Relaxed structures from a DFT study of the reaction O-H* + (O)2InMe* → (O)3In* + CH4 (later ligand exchange; following O-H* + InMe3 → O-InMe2* + CH4 and then O-H* + O-InMe2* → (O)2InMe* + CH4; the grafted In is bonded to two O and one OH of the surface) on hydroxylated α-Al2O3(0001), with 15.3 bridging OH per nm²

They can include metastable forms, forms that only their symmetry keeps from distorting, and reference structures, such as a clean host or a free molecule. Many lattices were held, and may come from another functional. Learned potentials proposed many of the starting structures, and made any amorphous part.

A slab (49 Al, 2 C, 26 H, 1 In and 84 O atoms), relaxed in r2SCAN+rVV10 with the first 35 atoms held:
162
Lattice="12.5758 0 0 -6.2879 10.891 0 0 0 22.5" pbc="T T F"
Al 0.001 0 6
Al 8.085 1.556 6
Al 3.594 3.112 6
Al -0.897 4.668 6
Al 7.187 6.224 6
Al 2.696 7.78 6
Al -1.796 9.335 6
O 11.002 0.59 6.137
O 1.299 1.069 6.137
O 3.871 1.453 6.137
O 6.511 2.146 6.137
O 9.383 2.625 6.137
O -0.621 3.009 6.137
O 2.019 3.702 6.137
O 4.892 4.181 6.137
O 7.464 4.565 6.137
O -2.472 5.258 6.137
O 0.401 5.737 6.137
O 2.972 6.121 6.137
O 5.612 6.814 6.137
O -4.091 7.293 6.137
O -1.519 7.677 6.137
O 1.121 8.369 6.137
O 3.994 8.848 6.137
O 6.565 9.233 6.137
O -3.37 9.925 6.137
O -0.498 10.404 6.137
O 2.074 10.789 6.137
Al 5.391 1.038 7.002
Al 0.899 2.594 7.002
Al 8.984 4.149 7.002
Al 4.492 5.705 7.002
Al 0.001 7.261 7.002
Al -4.491 8.817 7.002
Al 3.594 10.373 7.002
Al 2.695 0.519 7.28
Al 10.78 2.074 7.278
Al 6.289 3.631 7.278
Al 1.798 5.189 7.279
Al -2.694 6.743 7.277
Al 5.389 8.299 7.279
Al 0.9 9.853 7.278
O 4.275 0.067 8.281
O 6.787 0.559 8.276
O 9.599 0.931 8.276
O -0.213 1.622 8.277
O 2.296 2.119 8.284
O 5.107 2.489 8.281
O 7.868 3.177 8.278
O 10.378 3.67 8.272
O 0.62 4.043 8.279
O 3.379 4.732 8.281
O 5.888 5.223 8.278
O 8.698 5.599 8.275
O -1.116 6.29 8.273
O 1.399 6.783 8.277
O 4.208 7.153 8.278
O 6.971 7.846 8.278
O -3.094 8.339 8.276
O -0.284 8.711 8.275
O 2.479 9.402 8.276
O 4.992 9.894 8.274
O -4.773 10.268 8.278
Al 0.001 0 9.148
Al 8.087 1.552 9.148
Al -0.899 4.666 9.139
Al 7.188 6.222 9.147
Al -1.795 9.332 9.15
Al 3.596 3.113 9.152
Al 2.697 7.781 9.161
Al 5.389 1.034 9.606
Al 0.899 2.599 9.613
Al 8.979 4.147 9.604
Al 4.489 5.707 9.604
Al -0.003 7.263 9.604
Al -4.493 8.816 9.607
Al 3.59 10.367 9.607
O -0.634 3.226 10.442
O 0.201 5.627 10.443
O 8.36 0.119 10.459
O 11.187 0.474 10.461
O 1.114 0.968 10.467
O 3.865 1.676 10.461
O 6.697 2.031 10.46
O 9.194 2.517 10.459
O 2.212 3.603 10.493
O 4.7 4.079 10.481
O 7.462 4.787 10.459
O -2.293 5.143 10.459
O 2.973 6.331 10.461
O 5.803 6.699 10.455
O 8.302 7.186 10.461
O -1.521 7.899 10.457
O 1.305 8.254 10.459
O 3.798 8.74 10.458
O 6.564 9.458 10.456
O -3.185 9.809 10.466
O -0.684 10.297 10.463
Al 2.695 0.509 11.385
Al 10.778 2.067 11.377
Al 6.298 3.625 11.376
Al 1.767 5.224 11.384
Al -2.686 6.737 11.384
Al 5.383 8.299 11.369
Al 0.906 9.845 11.381
Al 12.552 0.018 11.718
Al 8.063 1.57 11.716
Al 3.576 3.107 11.72
Al -0.926 4.673 11.697
Al 7.169 6.249 11.712
Al -1.813 9.348 11.718
Al 2.645 7.763 11.751
O 5.129 2.64 12.549
O 0.626 4.175 12.514
O 4.239 7.325 12.531
O 6.944 0.436 12.609
H 4.834 0.587 12.636
O 9.605 1.1 12.56
O -0.425 1.54 12.619
O 2.462 1.995 12.631
H 0.324 2.163 12.632
O 7.662 3.097 12.621
O -2.045 3.549 12.599
H 8.42 3.708 12.643
O 6.038 5.11 12.601
H 4.08 5.197 12.588
O 8.707 5.766 12.563
O -1.303 6.194 12.615
O 1.59 6.613 12.633
H -0.522 6.78 12.633
O 6.763 7.766 12.617
O -2.93 8.212 12.611
H 7.516 8.382 12.645
O -0.269 8.876 12.558
O 2.272 9.311 12.631
O 5.139 9.777 12.601
H 3.041 9.909 12.643
O -4.767 10.435 12.563
O -2.217 10.872 12.623
O 3.272 4.648 12.71
H 7.361 0.136 13.421
H 2.887 1.674 13.432
H -1.654 3.269 13.432
H 6.437 4.818 13.426
H 4.433 7.574 13.436
H -2.515 7.921 13.428
H 5.527 9.483 13.43
H 9.775 1.372 13.462
H 5.331 2.837 13.463
H 0.663 4.363 13.456
H 8.868 6.036 13.468
H -0.093 9.125 13.466
H -4.611 10.694 13.472
In 2.357 5.866 14.413
H 4.853 6.744 15.248
H 1.083 3.528 15.292
H -0.097 4.863 15.281
H 3.672 8.071 15.365
C 0.942 4.594 15.5
C 3.829 7.002 15.535
H 1.107 4.752 16.568
H 3.718 6.808 16.604

A slab (49 Al, 2 C, 26 H, 1 In and 84 O atoms), relaxed in r2SCAN+rVV10 with the first 35 atoms held:
162
Lattice="12.5758 0 0 -6.2879 10.891 0 0 0 22.5" pbc="T T F"
Al 0.001 0 6
Al 8.085 1.556 6
Al 3.594 3.112 6
Al -0.897 4.668 6
Al 7.187 6.224 6
Al 2.696 7.78 6
Al -1.796 9.335 6
O 11.002 0.59 6.137
O 1.299 1.069 6.137
O 3.871 1.453 6.137
O 6.511 2.146 6.137
O 9.383 2.625 6.137
O -0.621 3.009 6.137
O 2.019 3.702 6.137
O 4.892 4.181 6.137
O 7.464 4.565 6.137
O -2.472 5.258 6.137
O 0.401 5.737 6.137
O 2.972 6.121 6.137
O 5.612 6.814 6.137
O -4.091 7.293 6.137
O -1.519 7.677 6.137
O 1.121 8.369 6.137
O 3.994 8.848 6.137
O 6.565 9.233 6.137
O -3.37 9.925 6.137
O -0.498 10.404 6.137
O 2.074 10.789 6.137
Al 5.391 1.038 7.002
Al 0.899 2.594 7.002
Al 8.984 4.149 7.002
Al 4.492 5.705 7.002
Al 0.001 7.261 7.002
Al -4.491 8.817 7.002
Al 3.594 10.373 7.002
Al 2.695 0.519 7.28
Al 10.78 2.074 7.278
Al 6.289 3.63 7.278
Al 1.798 5.189 7.279
Al -2.694 6.743 7.277
Al 5.389 8.299 7.279
Al 0.9 9.853 7.278
O 4.275 0.068 8.281
O 6.786 0.559 8.276
O 9.599 0.931 8.276
O -0.213 1.622 8.276
O 2.297 2.119 8.284
O 5.107 2.489 8.282
O 7.868 3.177 8.278
O 10.378 3.67 8.272
O 0.62 4.043 8.278
O 3.379 4.732 8.281
O 5.888 5.223 8.278
O 8.698 5.599 8.276
O -1.116 6.29 8.273
O 1.399 6.783 8.276
O 4.208 7.154 8.278
O 6.972 7.846 8.278
O -3.094 8.339 8.276
O -0.284 8.711 8.275
O 2.479 9.402 8.276
O 4.992 9.894 8.274
O -4.773 10.268 8.278
Al 0.001 0 9.148
Al 8.087 1.552 9.149
Al -0.899 4.666 9.139
Al 7.188 6.222 9.147
Al -1.795 9.332 9.15
Al 3.596 3.113 9.152
Al 2.696 7.781 9.161
Al 5.389 1.034 9.606
Al 0.899 2.599 9.612
Al 8.979 4.147 9.604
Al 4.489 5.707 9.604
Al -0.003 7.264 9.604
Al -4.493 8.816 9.606
Al 3.589 10.368 9.607
O -0.634 3.226 10.442
O 0.201 5.627 10.444
O 8.359 0.12 10.459
O 11.188 0.474 10.46
O 1.114 0.968 10.467
O 3.865 1.676 10.462
O 6.696 2.031 10.461
O 9.194 2.517 10.46
O 2.212 3.603 10.492
O 4.7 4.079 10.482
O 7.462 4.787 10.46
O -2.293 5.142 10.459
O 2.973 6.332 10.46
O 5.803 6.699 10.455
O 8.302 7.186 10.462
O -1.522 7.899 10.457
O 1.305 8.255 10.458
O 3.799 8.74 10.457
O 6.564 9.458 10.456
O -3.185 9.809 10.466
O -0.685 10.297 10.463
Al 2.695 0.509 11.384
Al 10.779 2.067 11.378
Al 6.298 3.625 11.377
Al 1.767 5.224 11.384
Al -2.686 6.737 11.385
Al 5.384 8.299 11.368
Al 0.905 9.845 11.382
Al 12.553 0.018 11.717
Al 8.064 1.57 11.717
Al 3.576 3.107 11.72
Al -0.926 4.673 11.696
Al 7.168 6.248 11.712
Al 2.646 7.765 11.75
Al -1.813 9.348 11.718
O 0.626 4.176 12.514
O 4.239 7.326 12.529
O 6.943 0.438 12.608
H 4.833 0.587 12.636
O 9.606 1.096 12.557
O -0.425 1.54 12.619
O 2.461 1.994 12.63
H 0.324 2.162 12.633
O 5.128 2.641 12.55
O 7.662 3.096 12.622
O -2.045 3.549 12.598
H 8.421 3.707 12.644
O 6.038 5.111 12.603
H 4.076 5.195 12.591
O 8.707 5.766 12.564
O -1.303 6.193 12.616
O 1.591 6.615 12.632
H -0.522 6.78 12.634
O 6.763 7.767 12.617
O -2.93 8.212 12.611
H 7.517 8.383 12.644
O -0.27 8.876 12.559
O 2.272 9.312 12.629
O 5.14 9.778 12.601
H 3.039 9.912 12.641
O -4.767 10.434 12.562
O -2.217 10.872 12.623
O 3.268 4.646 12.711
H 7.354 0.141 13.425
H 2.884 1.673 13.432
H -1.66 3.268 13.433
H 6.438 4.818 13.428
H 4.438 7.569 13.434
H -2.515 7.922 13.428
H 5.53 9.482 13.429
H 9.784 1.341 13.466
H 5.331 2.841 13.464
H 0.661 4.37 13.455
H 8.866 6.04 13.468
H -0.099 9.128 13.467
H -4.609 10.689 13.472
In 2.358 5.875 14.413
H -0.143 4.969 15.23
H 4.904 6.602 15.199
H 0.989 3.595 15.313
H 3.813 7.997 15.384
C 0.878 4.669 15.49
C 3.907 6.915 15.524
H 1.017 4.845 16.559
H 3.81 6.705 16.591

A slab (49 Al, 2 C, 26 H, 1 In and 84 O atoms), relaxed in r2SCAN+rVV10 with the first 35 atoms held:
162
Lattice="12.5758 0 0 -6.2879 10.891 0 0 0 22.5" pbc="T T F"
Al 0.001 0 6
Al 8.085 1.556 6
Al 3.594 3.112 6
Al -0.897 4.668 6
Al 7.187 6.224 6
Al 2.696 7.78 6
Al -1.796 9.335 6
O 11.002 0.59 6.137
O 1.299 1.069 6.137
O 3.871 1.453 6.137
O 6.511 2.146 6.137
O 9.383 2.625 6.137
O -0.621 3.009 6.137
O 2.019 3.702 6.137
O 4.892 4.181 6.137
O 7.464 4.565 6.137
O -2.472 5.258 6.137
O 0.401 5.737 6.137
O 2.972 6.121 6.137
O 5.612 6.814 6.137
O -4.091 7.293 6.137
O -1.519 7.677 6.137
O 1.121 8.369 6.137
O 3.994 8.848 6.137
O 6.565 9.233 6.137
O -3.37 9.925 6.137
O -0.498 10.404 6.137
O 2.074 10.789 6.137
Al 5.391 1.038 7.002
Al 0.899 2.594 7.002
Al 8.984 4.149 7.002
Al 4.492 5.705 7.002
Al 0.001 7.261 7.002
Al -4.491 8.817 7.002
Al 3.594 10.373 7.002
Al 2.695 0.519 7.278
Al 10.781 2.075 7.282
Al 6.288 3.63 7.278
Al 1.797 5.185 7.28
Al -2.693 6.742 7.278
Al 5.391 8.3 7.277
Al 0.899 9.854 7.276
O 4.277 0.065 8.274
O 6.79 0.559 8.278
O 9.596 0.932 8.282
O -0.216 1.624 8.28
O 2.295 2.115 8.277
O 5.106 2.487 8.28
O 7.867 3.179 8.283
O 10.38 3.67 8.28
O 0.616 4.043 8.278
O 3.38 4.731 8.275
O 5.889 5.225 8.277
O 8.698 5.597 8.278
O -1.112 6.288 8.278
O 1.399 6.783 8.275
O 4.21 7.155 8.275
O 6.97 7.846 8.277
O -3.093 8.337 8.272
O -0.28 8.71 8.273
O 2.48 9.405 8.273
O 4.99 9.896 8.278
O -4.774 10.267 8.275
Al 3.588 3.112 9.15
Al 7.186 6.224 9.145
Al 2.696 7.783 9.135
Al -1.791 9.329 9.138
Al 0.002 0.003 9.153
Al 8.085 1.555 9.154
Al -0.893 4.667 9.154
Al 5.386 1.036 9.602
Al 0.898 2.599 9.616
Al 8.98 4.149 9.609
Al 4.49 5.7 9.603
Al 0.007 7.253 9.612
Al -4.494 8.818 9.601
Al 3.593 10.375 9.61
O 2.969 6.317 10.447
O 8.367 0.108 10.482
O 11.185 0.482 10.467
O 1.111 0.962 10.463
O 3.864 1.666 10.455
O 6.696 2.025 10.467
O 9.191 2.517 10.468
O -0.624 3.233 10.466
O 2.199 3.589 10.476
O 4.703 4.07 10.465
O 7.455 4.79 10.47
O -2.291 5.143 10.466
O 0.213 5.627 10.468
O 5.799 6.704 10.459
O 8.306 7.185 10.452
O -1.516 7.898 10.451
O 1.318 8.269 10.453
O 3.795 8.743 10.461
O 6.564 9.464 10.451
O -3.184 9.807 10.454
O -0.682 10.299 10.451
Al 2.691 0.499 11.383
Al 10.78 2.075 11.392
Al 6.28 3.626 11.375
Al -2.685 6.737 11.382
Al 5.396 8.326 11.376
Al 0.898 9.842 11.373
Al 1.795 5.2 11.467
Al 12.554 0.03 11.729
Al 8.064 1.58 11.727
Al 3.554 3.091 11.707
Al -0.916 4.685 11.719
Al 7.179 6.261 11.702
Al 2.699 7.713 11.673
Al -1.818 9.348 11.695
O 5.117 2.649 12.548
O -0.272 8.895 12.548
O 6.965 0.418 12.614
H 4.819 0.595 12.632
O 9.599 1.111 12.58
O -0.424 1.55 12.628
O 2.437 1.962 12.596
O 7.639 3.114 12.622
O -2.051 3.559 12.606
O 0.608 4.218 12.602
O 5.993 5.164 12.616
O 8.7 5.769 12.568
O -1.313 6.212 12.619
O 1.601 6.665 12.626
H -0.537 6.804 12.615
O 4.257 7.434 12.576
O 6.781 7.781 12.597
O -2.933 8.218 12.596
H 7.531 8.401 12.63
O 5.121 9.804 12.586
O -4.769 10.415 12.554
O -2.215 10.861 12.616
H 0.325 2.173 12.663
H 8.397 3.725 12.652
O 3.159 4.566 12.66
H 3.969 5.083 12.716
O 2.301 9.225 12.72
H 3.098 9.797 12.751
H 4.682 6.624 12.873
H 2.807 1.7 13.443
H -1.647 3.284 13.434
H 6.383 4.88 13.45
H -2.534 7.946 13.428
H -0.229 9.227 13.448
H 5.422 9.423 13.416
H 7.357 0.157 13.451
H 9.776 1.389 13.479
H 5.288 2.857 13.467
H 0.775 4.601 13.467
H 8.855 6.055 13.469
H -4.596 10.646 13.468
In 1.905 7.605 14.457
H -0.779 7.703 15.05
H 3.957 6.019 15.217
H 4.512 7.698 15.299
H -0.113 9.315 15.413
C 3.686 7.028 15.541
C 0.078 8.237 15.47
H 0.159 7.988 16.531
H 3.521 7.024 16.621

A slab (49 Al, 2 C, 26 H, 1 In and 84 O atoms), relaxed in r2SCAN+rVV10 with the first 35 atoms held:
162
Lattice="12.5758 0 0 -6.2879 10.891 0 0 0 22.5" pbc="T T F"
Al 0.001 0 6
Al 8.085 1.556 6
Al 3.594 3.112 6
Al -0.897 4.668 6
Al 7.187 6.224 6
Al 2.696 7.78 6
Al -1.796 9.335 6
O 11.002 0.59 6.137
O 1.299 1.069 6.137
O 3.871 1.453 6.137
O 6.511 2.146 6.137
O 9.383 2.625 6.137
O -0.621 3.009 6.137
O 2.019 3.702 6.137
O 4.892 4.181 6.137
O 7.464 4.565 6.137
O -2.472 5.258 6.137
O 0.401 5.737 6.137
O 2.972 6.121 6.137
O 5.612 6.814 6.137
O -4.091 7.293 6.137
O -1.519 7.677 6.137
O 1.121 8.369 6.137
O 3.994 8.848 6.137
O 6.565 9.233 6.137
O -3.37 9.925 6.137
O -0.498 10.404 6.137
O 2.074 10.789 6.137
Al 5.391 1.038 7.002
Al 0.899 2.594 7.002
Al 8.984 4.149 7.002
Al 4.492 5.705 7.002
Al 0.001 7.261 7.002
Al -4.49 8.817 7.002
Al 3.594 10.373 7.002
Al 2.695 0.518 7.278
Al 10.779 2.074 7.279
Al 6.29 3.631 7.277
Al 1.797 5.191 7.279
Al -2.693 6.743 7.278
Al 5.389 8.297 7.279
Al 0.899 9.853 7.279
O 4.273 0.07 8.282
O 6.785 0.559 8.277
O 9.599 0.932 8.278
O -0.216 1.623 8.282
O 2.294 2.116 8.281
O 5.104 2.486 8.277
O 7.871 3.176 8.28
O 10.386 3.666 8.279
O 0.613 4.04 8.278
O 3.376 4.734 8.275
O 5.892 5.225 8.273
O 8.703 5.596 8.276
O -1.114 6.291 8.278
O 1.398 6.784 8.277
O 4.212 7.157 8.274
O 6.973 7.844 8.279
O -3.095 8.339 8.275
O -0.285 8.714 8.273
O 2.482 9.404 8.277
O 4.991 9.894 8.275
O -4.776 10.268 8.279
Al 3.593 3.117 9.139
Al -0.897 4.671 9.149
Al 7.192 6.218 9.148
Al 6.284 10.888 9.146
Al 8.086 1.551 9.151
Al 2.699 7.784 9.164
Al -1.795 9.332 9.15
Al 5.384 1.039 9.607
Al 0.897 2.595 9.605
Al 8.985 4.143 9.608
Al 4.496 5.711 9.599
Al 0.003 7.266 9.609
Al -4.496 8.811 9.606
Al 3.586 10.366 9.611
O 4.712 4.071 10.444
O 2.984 6.358 10.435
O 1.305 8.274 10.448
O 8.357 0.124 10.46
O 11.183 0.472 10.466
O 1.1 0.962 10.471
O 3.853 1.684 10.467
O 6.691 2.035 10.464
O 9.201 2.516 10.468
O -0.604 3.218 10.493
O 2.186 3.604 10.478
O 7.467 4.784 10.458
O -2.279 5.13 10.458
O 0.215 5.614 10.453
O 5.806 6.692 10.459
O 8.305 7.182 10.46
O -1.522 7.907 10.453
O 3.802 8.743 10.471
O 6.556 9.445 10.457
O -3.192 9.813 10.462
O -0.695 10.305 10.466
Al 2.68 0.515 11.366
Al 10.781 2.062 11.397
Al 6.293 3.627 11.383
Al 1.819 5.266 11.374
Al -2.68 6.734 11.373
Al 5.378 8.272 11.386
Al 0.896 9.853 11.384
Al 8.061 1.573 11.719
Al 3.586 3.147 11.687
Al -0.895 4.67 11.716
Al 7.177 6.235 11.716
Al -1.829 9.368 11.723
Al 6.242 10.861 11.711
Al 2.646 7.787 11.765
O -4.769 10.448 12.546
O 4.033 0.017 12.616
O 6.928 0.449 12.598
H 4.794 0.626 12.648
O 9.602 1.1 12.568
O 2.374 2.073 12.611
O 5.096 2.654 12.566
O 7.66 3.095 12.622
O -2.009 3.545 12.618
H 8.407 3.718 12.646
O 3.187 4.657 12.57
O 6.048 5.103 12.601
H 3.914 5.301 12.639
O 8.723 5.76 12.559
O -1.292 6.213 12.567
O 1.545 6.664 12.572
H -0.537 6.834 12.56
O 4.222 7.301 12.551
O 6.77 7.752 12.62
O -2.936 8.218 12.61
H 7.53 8.358 12.635
O -0.288 8.897 12.559
O 2.26 9.329 12.636
O 5.128 9.743 12.605
O -0.45 1.468 12.66
H 0.4 1.921 12.705
O 0.649 4.306 12.727
H 3.018 9.939 12.652
H 1.1 3.446 12.775
H 7.304 0.164 13.435
H 2.752 1.78 13.447
H 6.434 4.823 13.436
H -2.527 7.924 13.431
H 5.506 9.468 13.444
H 9.762 1.349 13.479
H 5.242 2.947 13.467
H -1.628 3.285 13.461
H 8.888 6.022 13.466
H 4.392 7.495 13.473
H -0.093 9.097 13.475
H -4.556 10.569 13.471
In 1.364 5.754 14.419
H 4.005 5.467 15.129
H -0.782 7.338 15.104
H -1.25 5.643 15.242
H 3.143 3.961 15.43
C 3.085 5.048 15.542
C -0.453 6.358 15.46
H -0.293 6.407 16.54
H 3.014 5.289 16.604

A slab (49 Al, 2 C, 26 H, 1 In and 84 O atoms), relaxed in r2SCAN+rVV10 with the first 35 atoms held:
162
Lattice="12.5758 0 0 -6.2879 10.891 0 0 0 22.5" pbc="T T F"
Al 0.001 0 6
Al 8.085 1.556 6
Al 3.594 3.112 6
Al -0.897 4.668 6
Al 7.187 6.224 6
Al 2.696 7.78 6
Al -1.796 9.335 6
O 11.002 0.59 6.137
O 1.299 1.069 6.137
O 3.871 1.453 6.137
O 6.511 2.146 6.137
O 9.383 2.625 6.137
O -0.621 3.009 6.137
O 2.019 3.702 6.137
O 4.892 4.181 6.137
O 7.464 4.565 6.137
O -2.472 5.258 6.137
O 0.401 5.737 6.137
O 2.972 6.121 6.137
O 5.612 6.814 6.137
O -4.091 7.293 6.137
O -1.519 7.677 6.137
O 1.121 8.369 6.137
O 3.994 8.848 6.137
O 6.565 9.233 6.137
O -3.37 9.925 6.137
O -0.498 10.404 6.137
O 2.074 10.788 6.137
Al 5.39 1.038 7.002
Al 0.899 2.594 7.002
Al 8.984 4.149 7.002
Al 4.492 5.705 7.002
Al 0.001 7.261 7.002
Al -4.49 8.817 7.002
Al 3.594 10.373 7.002
Al 2.695 0.518 7.277
Al 10.781 2.076 7.28
Al 6.29 3.632 7.277
Al 1.795 5.187 7.28
Al -2.693 6.741 7.279
Al 5.39 8.299 7.28
Al 0.899 9.854 7.277
O 4.277 0.067 8.277
O 6.789 0.56 8.276
O 9.6 0.931 8.277
O -0.214 1.621 8.276
O 2.297 2.116 8.277
O 5.109 2.491 8.277
O 7.869 3.178 8.278
O 10.38 3.671 8.276
O 0.617 4.043 8.281
O 3.378 4.734 8.281
O 5.887 5.226 8.28
O 8.699 5.599 8.278
O -1.116 6.29 8.277
O 1.399 6.781 8.274
O 4.206 7.153 8.282
O 6.969 7.845 8.28
O -3.095 8.338 8.276
O -0.284 8.712 8.273
O 2.483 9.403 8.276
O 4.992 9.893 8.277
O -4.774 10.267 8.276
Al 0.002 0 9.148
Al 8.09 1.556 9.148
Al 3.595 3.111 9.138
Al 2.691 7.779 9.147
Al -1.795 9.333 9.146
Al -0.902 4.667 9.164
Al 7.187 6.221 9.151
Al 5.396 1.035 9.602
Al 0.895 2.601 9.61
Al 8.986 4.152 9.609
Al 4.485 5.709 9.612
Al -0.004 7.264 9.604
Al -4.494 8.814 9.606
Al 3.593 10.371 9.606
O 3.875 1.676 10.448
O 0.2 5.631 10.447
O 1.311 8.268 10.441
O 8.362 0.12 10.458
O 11.188 0.476 10.463
O 1.115 0.967 10.458
O 6.699 2.033 10.462
O 9.195 2.518 10.461
O -0.626 3.226 10.455
O 2.219 3.594 10.476
O 4.706 4.081 10.479
O 7.463 4.789 10.461
O -2.286 5.137 10.471
O 2.966 6.328 10.477
O 5.797 6.7 10.469
O 8.297 7.184 10.461
O -1.521 7.903 10.458
O 3.813 8.738 10.462
O 6.567 9.459 10.461
O -3.186 9.813 10.458
O -0.684 10.298 10.46
Al 2.696 0.514 11.364
Al 10.779 2.077 11.378
Al 6.306 3.63 11.383
Al 1.741 5.181 11.39
Al -2.691 6.729 11.38
Al 5.398 8.298 11.388
Al 0.901 9.847 11.378
Al 12.556 0.026 11.718
Al 8.066 1.57 11.715
Al 3.603 3.115 11.688
Al 7.165 6.243 11.721
Al 2.687 7.799 11.708
Al -1.822 9.351 11.713
Al -0.886 4.677 11.76
O 1.53 6.695 12.524
O 6.942 0.438 12.605
H 4.835 0.592 12.627
O 9.607 1.094 12.56
O -0.422 1.552 12.615
O 2.479 2.007 12.598
H 0.303 2.204 12.605
O 5.132 2.644 12.552
O 7.669 3.093 12.624
O -2.047 3.55 12.611
H 8.43 3.701 12.648
O 0.635 4.252 12.6
O 6.044 5.104 12.615
O 8.703 5.764 12.564
O -1.332 6.22 12.618
H -0.58 6.839 12.622
O 4.219 7.314 12.572
O 6.768 7.766 12.625
O -2.951 8.223 12.598
H 7.53 8.373 12.644
O -0.281 8.884 12.567
O 2.275 9.316 12.619
O 5.15 9.779 12.609
H 3.023 9.939 12.645
O -4.762 10.453 12.561
O -2.218 10.88 12.614
O 3.185 4.608 12.713
H 3.908 5.268 12.767
H 7.348 0.15 13.428
H 2.895 1.643 13.386
H -1.647 3.258 13.436
H 6.466 4.813 13.429
H -2.555 7.935 13.425
H 5.553 9.492 13.434
H 9.773 1.36 13.465
H 5.329 2.86 13.463
H 8.879 6.024 13.469
H 1.574 6.6 13.478
H 4.363 7.608 13.473
H -0.133 9.181 13.466
H -4.592 10.7 13.471
In 1.671 4.192 14.383
H 1.033 1.617 14.999
H 2.541 6.722 15.271
H 0.773 6.63 15.407
H 2.728 1.878 15.484
C 1.725 2.316 15.475
C 1.703 6.066 15.53
H 1.425 2.47 16.514
H 1.799 5.812 16.588

A slab (49 Al, 1 C, 22 H, 1 In and 84 O atoms), relaxed in r2SCAN+rVV10 with the first 35 atoms held:
157
Lattice="12.5758 0 0 -6.2879 10.891 0 0 0 22.5" pbc="T T F"
Al 0.001 0 6
Al 8.085 1.556 6
Al 3.594 3.112 6
Al -0.897 4.668 6
Al 7.187 6.224 6
Al 2.696 7.78 6
Al -1.796 9.335 6
O 11.002 0.59 6.137
O 1.299 1.069 6.137
O 3.871 1.453 6.137
O 6.511 2.146 6.137
O 9.383 2.625 6.137
O -0.621 3.009 6.137
O 2.019 3.702 6.137
O 4.892 4.181 6.137
O 7.464 4.565 6.137
O -2.472 5.258 6.137
O 0.401 5.737 6.137
O 2.972 6.121 6.137
O 5.612 6.814 6.137
O -4.091 7.293 6.137
O -1.519 7.677 6.137
O 1.121 8.369 6.137
O 3.994 8.848 6.137
O 6.565 9.233 6.137
O -3.37 9.925 6.137
O -0.498 10.404 6.137
O 2.074 10.788 6.137
Al 5.39 1.038 7.002
Al 0.899 2.594 7.002
Al 8.984 4.149 7.002
Al 4.492 5.705 7.002
Al 0.001 7.261 7.002
Al -4.49 8.817 7.002
Al 3.594 10.373 7.002
Al 2.693 0.521 7.278
Al 10.782 2.075 7.281
Al 6.29 3.631 7.277
Al 1.795 5.188 7.282
Al -2.693 6.74 7.277
Al 5.389 8.299 7.279
Al 0.902 9.853 7.277
O 4.274 0.069 8.28
O 6.789 0.56 8.274
O 9.602 0.929 8.275
O -0.213 1.623 8.281
O 2.297 2.116 8.278
O 5.107 2.488 8.275
O 7.871 3.176 8.278
O 10.381 3.672 8.274
O 0.617 4.045 8.284
O 3.375 4.734 8.282
O 5.889 5.226 8.272
O 8.699 5.601 8.273
O -1.116 6.294 8.278
O 1.397 6.784 8.274
O 4.207 7.153 8.281
O 6.97 7.846 8.279
O -3.096 8.34 8.276
O -0.283 8.712 8.275
O 2.482 9.399 8.279
O 4.995 9.89 8.278
O -4.775 10.269 8.283
Al 8.096 1.551 9.148
Al 3.59 3.112 9.14
Al 7.187 6.218 9.139
Al -1.793 9.334 9.137
Al -0.003 0.004 9.163
Al -0.899 4.67 9.163
Al 2.692 7.776 9.158
Al 5.398 1.04 9.596
Al 0.885 2.611 9.621
Al 8.993 4.139 9.606
Al 4.477 5.714 9.609
Al -0.001 7.261 9.608
Al -4.501 8.816 9.598
Al 3.598 10.368 9.61
O 4.723 4.08 10.449
O 8.359 0.115 10.451
O 11.199 0.463 10.459
O 1.119 0.981 10.473
O 3.878 1.689 10.457
O 6.7 2.03 10.457
O 9.201 2.506 10.462
O -0.639 3.235 10.459
O 2.209 3.583 10.496
O 7.468 4.784 10.452
O -2.291 5.152 10.455
O 0.201 5.642 10.457
O 2.962 6.341 10.471
O 5.798 6.696 10.461
O 8.291 7.19 10.461
O -1.532 7.912 10.461
O 1.306 8.26 10.459
O 3.812 8.739 10.468
O 6.578 9.452 10.476
O -3.189 9.816 10.461
O -0.682 10.299 10.451
Al 2.703 0.527 11.322
Al 10.802 2.055 11.41
Al 6.313 3.62 11.371
Al 1.759 5.187 11.448
Al -2.702 6.737 11.357
Al 5.398 8.293 11.387
Al 0.908 9.846 11.375
Al 8.067 1.568 11.713
Al 3.63 3.184 11.692
Al -0.904 4.703 11.743
Al 7.151 6.213 11.702
Al 2.682 7.792 11.729
Al -1.804 9.364 11.696
Al -0.012 0.023 11.753
O 5.144 2.655 12.547
O 4.104 0.019 12.586
O 6.927 0.44 12.591
H 4.9 0.586 12.578
O 9.585 1.074 12.551
O -0.483 1.499 12.628
O 7.677 3.097 12.613
O 10.485 3.577 12.57
H 8.447 3.695 12.6
O 0.595 4.341 12.62
O 3.186 4.661 12.632
O 6.045 5.086 12.6
O 8.702 5.79 12.552
O -1.371 6.254 12.608
O 1.529 6.705 12.59
H -0.59 6.836 12.645
O 4.228 7.311 12.564
O 6.764 7.719 12.64
H 7.605 8.195 12.635
O -3.006 8.3 12.614
O -0.288 8.885 12.561
O 2.274 9.325 12.618
O 5.175 9.74 12.62
H 3.017 9.953 12.626
O -4.722 10.608 12.628
O 2.589 2.024 12.691
H 3.908 5.314 12.671
H -4.311 9.785 12.912
H 3.13 1.49 13.296
H 7.316 0.16 13.424
H 5.299 2.939 13.449
H 6.458 4.803 13.421
H -2.604 7.982 13.43
H 9.86 1.197 13.458
H 10.601 3.412 13.506
H 8.879 6.014 13.465
H 1.732 6.358 13.461
H 4.378 7.571 13.474
H -0.11 9.134 13.468
H 5.569 9.469 13.453
In 0.794 2.652 13.702
C 1.066 2.509 15.822
H 1.686 1.64 16.049
H 1.559 3.407 16.197
H 0.109 2.392 16.333
